DFT-PBEsol predicts that GaInCu2S4 (space group I-4) (sheared by +3.6% between the [001] and [110] axes) (remark: without LO-TO splitting) has a highest phonon wavenumber at q = 0 (without LO–TO splitting) of 341 1/cm.
MACE-MPA-0 (machine-learned potential) predicts that Pb2BeSSe2 (space group P-3m1) (remark: without LO-TO splitting) has a highest phonon wavenumber at q = 0 (without LO–TO splitting) of 292 1/cm.
DFT-HSE06 predicts that SnIn2CaO6 (space group R3) (remark: without LO-TO splitting) has a highest phonon wavenumber at q = 0 (without LO–TO splitting) of 628 1/cm.
PET-OMat-S (machine-learned potential) gives In4GaAs3P2 (space group R3m) (at 1 GPa) (remark: without LO-TO splitting) a highest phonon wavenumber at q = 0 (without LO–TO splitting) of 316 1/cm.
PBEsol0 predicts that CrRbS2 (space group R3m) (-2% (10-10) biaxial strain) (remark: without LO-TO splitting) has a highest phonon wavenumber at q = 0 (without LO–TO splitting) of 363 1/cm.
DFT-PBEsol predicts that FeSi-type RuSi (space group P213) (-3% biaxial strain in the (111) plane) (remark: without LO-TO splitting) has a highest phonon wavenumber at q = 0 (without LO–TO splitting) of 478 1/cm.
BEEF-vdW gives In2CuAsSe2 (space group I-4m2) (remark: without LO-TO splitting) a highest phonon wavenumber at q = 0 (without LO–TO splitting) of 207 1/cm.
DFT-r2SCAN gives half-Heusler HfIrSb (space group F-43m) (remark: without LO-TO splitting) a highest phonon wavenumber at q = 0 (without LO–TO splitting) of 177 1/cm.
HSE06+D3(BJ) predicts that Cu2Bi2O2SSe (space group P4mm) (+1.2% uniaxial strain along [001]) (remark: without LO-TO splitting) has a highest phonon wavenumber at q = 0 (without LO–TO splitting) of 460 1/cm.
DFT-PBEsol gives YLaNa2Se4 (space group P2/m) (remark: without LO-TO splitting) a highest phonon wavenumber at q = 0 (without LO–TO splitting) of 204 1/cm.
MACE-MPA-0 (machine-learned potential) gives TaZr2C2 (space group C2/c) (remark: without LO-TO splitting) a highest phonon wavenumber at q = 0 (without LO–TO splitting) of 603 1/cm.
DFT-HSE06 predicts that SnGeSi (space group C2/m) (-0.8% biaxial strain in the (100) plane) (remark: without LO-TO splitting) has a highest phonon wavenumber at q = 0 (without LO–TO splitting) of 448 1/cm.